Simulation summary

SiC (space group F-43m), interstitial N at the C core of the 90° Shockley partial, Burgers vector 1/6⟨112⟩, line along ⟨110⟩, glide plane (111), core structure: glide set, with the double-period reconstruction, one defect per 12.3 Å of line by r²SCAN -> distance between nitrogen and its closest atom in the bulk, charge +1 1.32 Å, q_Löwdin(N), bulk, defect charge +1 -0.62 e, Hirshfeld moment on the N atom in the bulk crystal (q = +1) 0.11 Bohr magnetons